Calculated properties

formula  symmetry  case  method  remark  result
a-Ga-Zn-O (cation ratio Ga:Zn = 1:2)  -  O atom (bonded to 1 Ga and 2 Zn at 1.79 to 2.01 Å), undefected host, quenched structure no. 2  r²SCAN with semicore states  such values missed their lab check; a learned potential made the glass  NQCC C_Q for ¹⁷O 4.96 MHz
gas-phase dissociative electron attachment e⁻ + ZnMe2(PMe3) → ZnMe(PMe3) + CH3⁻  -  -  r²SCAN-D4//ωB97X-D3(BJ)  not checked against measurements  thermochemical reaction threshold ΔE(0 K) 3.01 eV
CH3O(ads) → HCHO(ads) + H(ads) on CoAl(110) with mixed Al/Co termination  -  -  optB88-vdW//rev-vdW-DF2  not checked against measurements  ΔE_r (each adsorbed species calculated separately) 0.03 eV
dangling bond on an O atom bonded to three Hf, near the interface between amorphous HfO2 and 1L MoS2  -  2.0 Å into the a-HfO2 from interface 1  HSE06+D3(BJ)  one site in one model; the glass itself may hold the carrier; the carrier is trapped on other atoms nearby; this method missed its lab check  E(0/-1) − E_v, 1L-MoS2 0.31 eV; transition level below conduction band of monolayer MoS2 (0/-1) 1.81 eV; 0/-1 CTL referenced to the VBM of amorphous HfO2 1.14 eV; E_CBM(a-HfO2) − ε(0/-1) 4.42 eV
orthorhombic LuPdGa  Pnma, orthorhombic  relaxed using the r2SCAN functional, b the shortest axis and c the longest  HSE06  -  Sharvin conductance per unit area through the (111) plane 0.557 ×10¹⁵ S/m²
amorphous SiO2 with 4.1 OH/nm²  -  trichloro(cyclopentadienyl)hafnium adsorbed on a full inhibitor layer of acetic acid (bound by AcOH + OH* → C2H3O2* + H2O; 3.4 per nm²), 1.45 nm² periodic slab model  transition-state theory on r²SCAN+rVV10  not checked against measurements; one patch of a glass that a learned potential made; the slab has a lower form; with estimated vibrations  E_a(molecular desorption, 250 °C) in the Arrhenius rate law 0.87 eV; log10 of the pre-exponential factor for molecular desorption in s⁻¹ at 250 °C 19.5; log10 k_des (k_des in s⁻¹) for desorption of the intact molecule at 150 °C 9.1; log10 k_des (k_des in s⁻¹) for desorption of the intact molecule at 250 °C 11.1; log10 k_des (k_des in s⁻¹) for desorption of the intact molecule at 350 °C 12.5
monoclinic HfO2  P21/c  Co on Hf's site, net spin 4 μB at charge -1 and 3 μB at charge -2  HSE06 + one-dimensional multiphonon theory  the host also self-traps holes; from an extrapolated curve; other routes probably dominate; depends on where the coupling is taken; such values missed their lab check badly, and real capture can be far faster  hole capture cross section by direct multiphonon emission at room temperature for the defect in charge state -2 3.8e-18 cm²; hole capture cross section by direct multiphonon emission at 150 K for the defect in charge state -2 1.8e-18 cm²; hole capture cross section by direct multiphonon emission at 450 K for the defect in charge state -2 1.2e-17 cm²; direct multiphonon rate coefficient for hole capture at room temperature into the defect with initial charge q = -2 2.5e-11 cm³/s; activation energy of the hole capture cross section near 300 K for charge state -2 0.06 eV
amorphous In-Ga-Zn-O (In:Ga:Zn = 1:2:1)  -  Ga atom (with a share of the trapped electrons; neighbours O at 1.84, 1.84 and 1.89 Å; nearest metal In at 2.59 Å; 1.61 Å from the defect) at an O vacancy (charge 0; the missing O was bonded to 1 In, 1 Ga and 1 Zn; nearest metals Ga at 1.6 Å, Zn at 1.8 Å, In at 2.0 Å, Zn at 3.4 Å and Ga at 3.5 Å)  LAK ΔSCF on r²SCAN geometries  not checked against measurements; a learned potential made the glass  Ga 2p core-level binding energy shift relative to the Ga average in the defect-free film -0.65 eV
CHF3 on Si(111) whose top Si atoms each carry one H  -  molecularly adsorbed at 0.87 per nm²  r²SCAN+rVV10  -  closest nonbonded contact between adsorbate C and surface H 2.90 Å; largest change in C–F bond distance upon adsorption 0.003 Å; largest change in C–H bond distance upon adsorption 0.001 Å
amorphous Ga-Zn oxide (Ga:Zn = 5:1)  -  O atom (neighbours Ga at 1.82 Å (which has 3 O), Ga at 1.91 Å (5 O), Zn at 1.97 Å (5 O); 2.67 Å from the defect) at an O vacancy holding one H (charge 0; as H on metal; the missing O was bonded to 2 Ga and 1 Zn; nearest metals Ga at 1.7 Å, Ga at 1.8 Å, Zn at 2.4 Å, Ga at 2.9 Å and Ga at 3.1 Å)  LAK on r²SCAN geometries  a learned potential made the glass; this form is never the stable one in HSE06  s-channel spin population in the atom's projector augmented-wave sphere 0.003 electrons; p-orbital spin population in the atom's PAW sphere 0.063 electrons
clean Si-Co-Si trilayer-terminated CoSi2(111)  -  surface Co atom (bonded to 7 Si, and to B of the adsorbate; 0.4 Å below the adsorbate-free surface's top heavy atom) beside reacted BF3 (split into BF2 (on Co) and F (on Si)), adsorbed at an areal density of 0.91/nm²  RPBE ΔSCF on r²SCAN+rVV10 geometries  its lab check passed, but had no case like this; other products may be lower  ΔBE(Co 2p3/2) vs. the substrate peak 0.03 eV
CH3* on Mo(321)  -  periodic surface cell of 1.11 square nanometres  r²SCAN+rVV10//rev-vdW-DF2  the surface itself rearranges  integral adsorption energy per adsorbate at 12.6 nm⁻² (negative if bound) -1.83 eV; integral adsorption energy per adsorbate at 13.5 nm⁻² (negative if bound) -1.71 eV
amorphous MoO3 with 4.1 OH per nm² (a model of molybdenum's native oxide), carrying the product of Mo(CO)6 → Mo(CO)5* + CO  -  reaction Mo(CO)5* + H2 → Mo(CO)5(H2) (which leaves the surface), 1.46 nm² periodic slab model  HSE06-D3(BJ)//r²SCAN+rVV10  not checked against measurements; from a constrained structure, not a true saddle; one patch of a glass that a learned potential made; the precursor's own reaction is doubtful  energy barrier with respect to the adsorbed state 0.43 eV; E_TS relative to the separated reactants 0.25 eV
rutile TiO2  P42/mnm  W on Ti's site, charge +1, spin 1/2, about D2h symmetry, nucleus: O with 1 W at 1.92 Å and 2 Ti at 2.05 Å, 1.92 Å from the atom with the most spin, mean of 2 alike  r²SCAN on HSE06 geometries  in a test radical the isotropic part was over 25% off the all-electron value  ¹⁷O hyperfine coupling (A_xx + A_yy + A_zz)/3 1.68 MHz; oxygen-17 anisotropic hyperfine constant b, defined by A∥ = a + 2b 0.99 MHz
reaction intermediate of Nb(CH3)3Cl2 + BH3 → NbH(CH3)3Cl + BH2Cl (ligand exchange, gas phase)  -  S = 0, new bonds formed and old bonds not yet broken  ωB97M-V//ωB97X-D3(BJ)  not checked against measurements  ΔH_298 with respect to the isolated reactants -83.7 kJ/mol
antipolar orthorhombic (Pbca) ZrO2 doped with 6.25 cat.% Si  -  in-plane lattice fixed to the polar phase's (111) plane at +2% biaxial strain, most stable orientation of this phase, one Zr30Si2O64 special quasirandom structure  r2SCAN  not checked against measurements  minimum pseudocubic lattice parameter 5.099 Å; middle pseudocubic lattice parameter 5.128 Å; longest edge of the pseudocubic cell 5.286 Å
LaF3(0001)  -  reaction La(C2H5)* + F* + C2H6(g) → La(C2H5)2* + HF(g) at a top La atom (originally bonded to 9 F), 1.33 nm² cell  r²SCAN+rVV10  not checked against measurements; a state may be metastable  reaction energy of the ligand's uptake 3.10 eV
aq. reaction yielding CH3(NH2) + Si(NH2)3(OP(O)(OH)2) from Si(NH2)3(NHCH3) + H3PO4  -  non-ionized species at 1 mol·L⁻¹ in pure water, solvent not modeled explicitly  DLPNO-CCSD(T)/CBS//B3LYP-D4 plus ωB97M-V/SMD solvation  checked against only a few measurements  ΔG_rxn at 25 °C -90.8 kJ/mol
SrTiO3-based perovskite alloy with 1 La on the Sr sublattice and 1 Al on the Ti sublattice per 4 formula units  -  lowest-energy ordering found, film strained -2% biaxially in the (001) plane, symmetry P2, pseudocubic axes chosen so that a ≤ b  PBEsol  the same calculation in r2SCAN+rVV10 missed its lab check; for one orientation of the dopants; r2SCAN+rVV10 missed a lab check of how strain shifts anatase's soft mode; omits the quantum motion that keeps real SrTiO3 non-polar  soft phonon frequency for polarization along a 169 cm⁻¹; frequency of the b-polarised soft phonon 71 cm⁻¹; soft-mode frequency ω_s in the c direction 132 cm⁻¹; relative weight of the soft mode in the phonon part of the permittivity (E ∥ a) 0.13; fractional soft-mode contribution to ε_ion along b 0.12; fraction of the c-axis ionic permittivity due to the soft mode 0.69
gaseous CH2ClCH2Cl  -  name: 1,2-dichloroethane  B2GP-PLYP-D3(BJ)//ωB97X-D3(BJ)  -  vertical ionization energy 11.04 eV; adiabatic IE 10.55 eV
amorphous phase of InGaZnO4 (270 K/ps quench)  -  O atom (bonded to 1 In, 1 Ga and 1 Zn; to 2 In, 1 Ga and 1 Zn without the defect; 2.84 Å from the defect) at an O vacancy holding two H (charge 0; as two H on metals; the missing O was bonded to 2 Ga and 1 Zn; nearest metals Zn at 1.8 Å, Ga at 2.0 Å, Ga at 2.2 Å, In at 3.6 Å and Zn at 3.7 Å)  HSE06 on r²SCAN geometries  such values missed their lab check; a learned potential made the glass; includes a lasting rearrangement of the glass  NQCC C_Q for ¹⁷O 4.98 MHz
NbF5 + HI → NbF4I + HF (gas-phase protonolysis)  -  -  r²SCAN-D4//ωB97X-D3(BJ)  the same calculation in ωB97M-V missed its lab check on transition metals' reaction enthalpies  reaction enthalpy ΔH_r (298 K) 44.4 kJ/mol
the gas-phase dissociative ionization e⁻ + CH3CHFCH3 → CH3CFCH3⁺ + H + 2 e⁻  -  parent molecule: 2-fluoropropane  ωB97M-V//ωB97X-D3(BJ)  -  thermochemical reaction threshold ΔE(0 K) 11.09 eV
H replacing one Si atom in the outermost atomic layer of the Si-terminated (112) surface of tetragonal WSi2  -  H sits at the side of the vacancy, whose formation is included  RPBE on rescaled rev-vdW-DF2 geometries  the same calculation in rev-vdW-DF2 missed its lab check on pure metals  substitution energy (H taken from gaseous ½ H2, Si returned to solid Si) 0.46 eV; segregation energy E_seg with respect to the same type of site at a depth of 4.4 Å (negative if this site is favoured) -1.80 eV
step in which adsorbed AlH(CH3)2I and adsorbed ScI2 react to give adsorbed Al(CH3)2I and adsorbed ScHI2 on Al/Sc-terminated Al3Sc(111)  -  -  harmonic transition-state theory on RPBE//rev-vdW-DF2  the barrier may be too low, as DFT didn't follow the whole path; a lower minimum lies just before the saddle  log10 of the forward rate coefficient in s⁻¹ per surface site at 200 °C, for unit coverages of the reactants 12.0; log10 of the forward rate coefficient in s⁻¹ per surface site at 300 °C, for unit coverages of the reactants 12.1; log10 of the forward rate coefficient in s⁻¹ per surface site at 400 °C, for unit coverages of the reactants 12.1
chd adsorbed on Si-terminated C54-TiSi2(111)  -  chd: 1,3-cyclohexadiene  detailed balance with unit sticking on optB88-vdW//rev-vdW-DF2  the same calculation in rev-vdW-DF2 missed its lab check on binding energies  desorption rate constant at 200 °C, log10(k/s⁻¹) 9.7; desorption rate constant at 300 °C, log10(k/s⁻¹) 11.1; desorption rate constant at 400 °C, log10(k/s⁻¹) 12.2
isolated slab with 6 metal-atom layers built from bulk ferroelectric Pca21 ZrO2 in the (001) orientation  -  27 Å² surface cell with NH occupying 1 of the O sites on each side, polar along [001], faces identified by polarization as cut  LDA on r²SCAN+rVV10 geometries  not checked against measurements; the film left that phase as it relaxed, and what it became depends on the search  surface excess energy per unit area, averaged over the top and bottom surfaces and referenced to the crystal and free NH3 and H2O at 0 K 2.340 J/m2; energy with respect to the bulk monoclinic (P21/c) phase and isolated NH3 and H2O molecules at 0 K 689.8 meV per cation
elementary step MoO(NH)(OH)* → MoO(OH)N* + H* on β-Mo2N(001) (Mo/N termination)  -  -  harmonic transition-state theory on optB88-vdW//rev-vdW-DF2  the same calculation in rev-vdW-DF2 missed its lab check on barriers  decadic logarithm of the forward rate coefficient in s⁻¹ at 200 °C 4.3; decadic logarithm of the forward rate coefficient in s⁻¹ at 300 °C 5.8; decadic logarithm of the forward rate coefficient in s⁻¹ at 400 °C 6.9; lg(k_rev/s⁻¹) at 300 °C, site-normalised, unit coverages 2.7
amorphous In-Ga oxide (In:Ga = 1:1)  -  O atom (bonded to 2 In and 1 Ga; 2.41 Å from the defect) at an O vacancy holding one H (charge +1; as H on metal; the missing O was bonded to 3 In; nearest metals In at 2.0 Å, In at 2.1 Å, In at 2.5 Å, Ga at 3.2 Å and In at 3.5 Å)  LAK on r²SCAN geometries  such values missed their lab check; a learned potential made the glass  NQCC C_Q for ¹⁷O 5.57 MHz
Sb_Al defect 4.4 Å beneath the Al/Ir-terminated (110) surface of IrAl  -  -  r²SCAN+rVV10 on rescaled rev-vdW-DF2 geometries  the same calculation in rev-vdW-DF2 missed its lab check on pure metals  substitution energy of Sb for Al (Sb referenced to gas-phase SbH3 minus 3/2 H2, Al to solid Al) 2.65 eV
the gas-phase reaction ZnH(NEtMe) → ZnH2 + MeN=CHMe  -  -  PBE0-D3(BJ)  -  magnitude of the imaginary vibrational frequency at the first-order saddle point 719 cm⁻¹; interatomic distance between carbon and hydrogen in the transition state, for the bond that breaks 1.637 Å; interatomic distance between zinc and nitrogen in the transition state, for the bond that breaks 2.048 Å; d(Zn-H) of the forming bond in the transition state 1.682 Å
Ga dangling bond with two As and one O back-bond near the Al2O3/Ga-terminated GaAs(001) interface  -  0.5 Å into the GaAs from interface 2, the lower cation-terminated (001) face of GaAs against Al2O3, total charge 0, reaction: Ga• + H2 → Ga-H + H  RPBE + transition-state theory with a kT/h prefactor  one path at one site in one model; the released atom ends up bonded, not free; not checked against measurements  log10 k_f (k_f in s⁻¹, ZPE-corrected) at 125 °C 5.4; log10 k_f (k_f in s⁻¹, ZPE-corrected) at 400 °C 8.7; log10(k_rev/s⁻¹) with zero-point energy correction at 125 °C 10.2; log10(k_rev/s⁻¹) with zero-point energy correction at 400 °C 11.6